Calculated properties

W2AuSe4 (space group No. 227) was studied in r²SCAN, where its calculated electronic band gap equals 0.00 eV.
Ta6FeSb2 (space group P-62m) was studied in AM05, where its calculated electronic band gap equals 0.00 eV.
BaSrZr2O6 (space group Pmm2) was studied in GGA-PBEsol, where its calculated electronic band gap equals 3.23 eV.
Sc2PtAl4Pb2 (space group No. 139) (constrained to the Sc2PtAl4Ge2 lattice) was studied in OFR2, where its calculated electronic band gap equals 0.00 eV.
Within HSE06, Y3IrAl3SnGe (space group No. 174) ([11-20] axis strained uniaxially by -0.75%) is found to have a calculated electronic band gap of 0.00 eV.
Li4H16Sb3PC4O12 (space group No. 1) (constrained to the Li4H16As3PC4O12 lattice) was studied in HSE06+D3, where its calculated electronic band gap equals 5.25 eV.
Within GW (G0W0@r2SCAN), SbNi2GaO6 (space group No. 146) is found to have a calculated electronic band gap of 2.62 eV.
Zr3GeN (space group No. 63) was studied in LDA (VWN), where its calculated electronic band gap equals 0.00 eV.
Within mBEEF, Mn2PdAuSb2 (space group No. 115) is found to have a calculated electronic band gap of 0.00 eV.
C10H16O5 (space group No. 1) (under 2 GPa) was studied in HSE06+D3(BJ), where its calculated electronic band gap equals 7.29 eV.
Be2F3I (space group No. 8) ([010] axis strained uniaxially by +0.5%) was studied in mBEEF, where its calculated electronic band gap equals 5.56 eV.
PtPdGeSi (space group No. 6) ([001] axis strained uniaxially by -2%) was studied in rSCAN, where its calculated electronic band gap equals 0.00 eV.
Within HISS, PbGe3SSe3 (space group No. 8) ([010] axis strained uniaxially by -1.5%) is found to have a calculated electronic band gap of 0.67 eV.
Within revM11, Rb2In2As2O (space group No. 12) is found to have a calculated electronic band gap of 5.57 eV.
Lu2WMo (space group P4mm) (-2% biaxial strain in the (100) plane) was studied in GGA-PBEsol, where its calculated electronic band gap equals 0.00 eV.
Within HSE06, Pb2HfS4 (space group No. 55) is found to have a calculated electronic band gap of 2.01 eV.